Simulation summary

compound & space group & case & method & remark & specific surface energy [J m⁻²] \\
\hline
ordered Ag$_2$GaBSe$_{0.125}$S$_{3.875}$ & No. 1 & (010) surface & r2SCAN & - & 0.34 \\
BiGa$_3$(NO$_2$)$_4$(NO$_3$)$_{16}$ & No. 82 & (101) surface & r2SCAN+rVV10 & may be polar & 0.28 \\
PtIn & P63/mmc & (20-21) surface & r2SCAN & - & 1.15 \\
K$_3$Bi$_2$I$_6$Br$_3$ & No. 164 & (01$\bar{1}$1) surface & r2SCAN+rVV10 & perhaps lowered by a distortion & 0.13 \\
C15 ZrW$_2$ & - & (331) surface & PBEsol & - & 3.32 \\
Pa$_2$Mo & No. 139 & (110) surface & r2SCAN & - & 1.60 \\
ZrSn$_2$Se$_4$ & No. 55 & (120) surface & r2SCAN+rVV10 & - & 0.23 \\
MgScAlO$_4$ & No. 10 & (001) surface & r2SCAN & - & 0.61 \\